Computed values

bilayer with TiNBr on top of PtSe₂ by r²SCAN+rVV10 with HSE06 band edges -> electron barrier from the lower sheet into the upper -1.24 eV
bilayer with In2Se3-oct on top of GaS by r²SCAN+rVV10 with HSE06 band edges -> electron barrier from the lower sheet into the upper -1.83 eV
WSeS on HfSe2 by r²SCAN+rVV10 with HSE06 band edges -> electron barrier from the lower sheet into the upper 0.741 eV
bilayer with In2Se3-oct on top of HfNBr by r²SCAN+rVV10 with HSE06 band edges -> electron barrier from the lower sheet into the upper -1.35 eV
bilayer with SiH on top of Sb₂Te₃ by r²SCAN+rVV10 with HSE06 band edges -> electron barrier from the lower sheet into the upper 1.80 eV
bilayer with ZnPS₃ on top of MoO₃ by r²SCAN+rVV10 with HSE06 band edges (remark: unreliable, as it has next to no gap) -> electron barrier from the lower sheet into the upper 2.88 eV
bilayer with ZrNBr on top of phosphorene by r²SCAN+rVV10 with HSE06 band edges -> electron barrier from the lower sheet into the upper -0.589 eV
bilayer with ZrSeS on top of MoTe₂ by r²SCAN+rVV10 with HSE06 band edges -> electron barrier from the lower sheet into the upper -1.01 eV
bilayer with ZrS₂ on top of MoₓW₁₋ₓSe₂ (x = 0.5) by r²SCAN+rVV10 with HSE06 band edges -> electron barrier from the lower sheet into the upper -1.26 eV
ZrS2 on PtTeS by r²SCAN+rVV10 with HSE06 band edges -> electron barrier from the lower sheet into the upper 0.254 eV
bilayer with SnS₂ on top of MoTe₂ by r²SCAN+rVV10 with HSE06 band edges (remark: unreliable, as it has next to no gap) -> electron barrier from the lower sheet into the upper -1.16 eV
bilayer with MoTeS on top of MoS₂ by r²SCAN+rVV10 with HSE06 band edges -> electron barrier from the lower sheet into the upper -0.570 eV
bilayer with MoₓW₁₋ₓS₂ (x = 0.25) on top of MoS₂ by r²SCAN+rVV10 with HSE06 band edges -> electron barrier from the lower sheet into the upper 0.259 eV
WSSe on PtTeS by r²SCAN+rVV10 with HSE06 band edges (remark: unreliable, as it has next to no gap) -> electron barrier from the lower sheet into the upper 1.71 eV
PtSeS on MoSe2 by r²SCAN+rVV10 with HSE06 band edges -> electron barrier from the lower sheet into the upper -0.667 eV
PdS2 on HfSe2 by r²SCAN+rVV10 with HSE06 band edges -> electron barrier from the lower sheet into the upper 0.741 eV